DFT results

ordered TaSb0.5As0.5 [P-6m2, hexagonal]
functional: r²SCAN+rVV10
atomic volume: 18.9 Å3/atom

In3Sn [Pm-3m]
functional: PBEsol
atomic volume: 25.8 Å3/atom

LiPd2Al4 [R-3m, rhombohedral]
functional: r²SCAN
atomic volume: 15.4 Å3/atom

YAuS2 [R-3m, rhombohedral], carriers: holes
functional: full matrix elements in PBEsol, on HSE06's bands
full-matrix-element hole mobility: 64 cm² V⁻¹ s⁻¹

W2OsN(0001) slab [P-6m2, hexagonal]
functional: r²SCAN
work function: 5.57 eV

CaCuOI2 [P-3m1, trigonal]
functional: HSE06
calculated E_gap: 1.83 eV

Sc3Ir(041) slab [Cmcm, orthorhombic]
functional: r²SCAN+rVV10
surface energy per unit area: 1.40 J/m^2

YCu2O4 [I41/a]
functional: r²SCAN+U
density ρ: 6.10 g/cm3
energy relative to the most stable decomposition products: -42 meV/atom

Rb2PtC2 [P4122, tetragonal], temperature: 300
functional: r²SCAN
κ_L along c at 300 K (r2SCAN-BTE): 0.74 W m-1 K-1

Sr3LaAgMn2O9 [P3, trigonal]
functional: r²SCAN+U
density ρ: 5.98 g/cm3
energy relative to the most stable decomposition products: 20 meV/atom

BeAl2SiAs4 [I-42m, tetragonal]
functional: r²SCAN
heat of formation: -0.44 eV atom⁻¹

Y2AgBiAl2Ti2O12 [P1, triclinic]
functional: MS2
atomic volume: 10.8 Å3/atom